r2SCAN meta-GGA predicts that Cd substituting for B at the B core of a 90° Shockley partial in BAs in No. 216 (Burgers vector 1/6⟨112⟩, line along ⟨110⟩, glide plane (111), core structure: glide set, with the double-period reconstruction, one defect per 13.5 Å of line) has a shortest interatomic distance to Cd at the core in charge state 0 of 2.43 Å, a Löwdin charge on Cd at the dislocation core in charge state 0 of 1.32 e, a m_Hirshfeld(Cd) at the dislocation core, q = 0 of 0.09 μB, a core-centre distance of the minimum-energy site, charge 0 of 2.6 Å and an excess Voronoi volume of its most stable site in the clean dislocation core, for charge state 0 of 7.9 %.